First-principles data

* monoclinic (P21/c) ZrO2 with Al on 12.5% of the cation sites and compensating vacancies on 3.12% of the O sites, with the dopants filling adjacent cation planes in turn, normal to the polar phase's a axis, unstrained Zr₂₈Al₄O₆₂ supercell: r²SCAN+rVV10 (remark: not checked against measurements) VRH bulk modulus 138 GPa, arithmetic mean of the Voigt and Reuss shear moduli 75 GPa